Calculated properties

crystal, system, method, remark, "log10 of the diffusion pre-exponential factor D_0 in cm²/s, charge state +1, 100 to 400 °C"
interstitial H in non-crystalline In-Ga oxide of metal ratio In:Ga = 1:1, independent structural model 7 with 180 atoms, r2SCAN + transition-state theory, "a learned potential made the glass; the activation energy is too high, to judge by measurements", -0.7